Computed values

r2SCAN predicts that MnInP in P4/nmm has a D(E) averaged from about 0.2 eV below to about 0.2 eV above E<sub>F</sub> of 0.885 states/eV per atom. r2SCAN+rVV10 predicts that NiMnP<sub>4</sub> in P2/m has a D(E) averaged from about 0.2 eV below to about 0.2 eV above E<sub>F</sub> of 0.128 states/eV per atom. r2SCAN+SOC predicts that PbCu<sub>2</sub>Mg<sub>3</sub> in P4/mmm has a D(E) averaged from about 0.2 eV below to about 0.2 eV above E<sub>F</sub> of 0.292 states/eV per atom. PBEsol gives MoW<sub>5</sub> in P4/mmm a D(E) averaged from about 0.2 eV below to about 0.2 eV above E<sub>F</sub> of 0.496 states/eV per atom, a free-carrier plasma energy averaged over all directions of 7.596 eV, an ab-plane unscreened plasma frequency of 7.610 eV, a Drude plasma energy ħω_p along the c axis of 7.566 eV, a ⟨ρλ⟩ (orientational average) of 7.948 10⁻¹⁶ Ω m² and a basal-plane resistivity scaling figure of merit (ρ<sub>0λ</sub>) of 7.997 10⁻¹⁶ Ω m². HSE06 predicts that SrGaP in P4/nmm has a D(E) averaged from about 0.2 eV below to about 0.2 eV above E<sub>F</sub> of 0.145 states/eV per atom. HSE06 predicts that Nb3Sb in Pm-3n (+1.2% biaxial strain in the (110) plane) has a D(E) averaged from about 0.2 eV below to about 0.2 eV above E<sub>F</sub> of 0.296 states/eV per atom, a total energy per atom referenced to zero strain of 5.394 meV per atom and a mean in-plane stress (negative in compression) of 3.841 GPa. LDA gives La<sub>2</sub>BaO<sub>3</sub> in P-3m1 a D(E) averaged from about 0.2 eV below to about 0.2 eV above E<sub>F</sub> of 0.368 states/eV per atom. rVV10 predicts that TiSn<sub>2</sub>Se<sub>6</sub> in C2/m has a D(E) averaged from about 0.2 eV below to about 0.2 eV above E<sub>F</sub> of 0.365 states/eV per atom, a G<sub>H</sub> of 15.62 GPa, a Young's modulus E in the Hill approximation of 41.01 GPa and a ν<sub>H</sub> of 0.313. PBEsol gives SnAuSb<sub>2</sub> in Cmmm (at 0.5 GPa) (remark: doubtful) a D(E) averaged from about 0.2 eV below to about 0.2 eV above E<sub>F</sub> of 0.454 states/eV per atom. AM05 predicts that Zr3ScAg4 in I4mm has a D(E) averaged from about 0.2 eV below to about 0.2 eV above E<sub>F</sub> of 0.644 states/eV per atom. PBEsol predicts that Sn<sub>3</sub>C in P6<sub>3</sub>mc has a D(E) averaged from about 0.2 eV below to about 0.2 eV above E<sub>F</sub> of 0.490 states/eV per atom. PBEsol predicts that RuCu2Al2 in P3m1 has a D(E) averaged from about 0.2 eV below to about 0.2 eV above E<sub>F</sub> of 0.453 states/eV per atom, a G<sub>H</sub> of 47.64 GPa, a Young's modulus E in the Hill approximation of 128.2 GPa, a C11 of 204.7 GPa, a C12 of 106.3 GPa and a C13 of 90.35 GPa.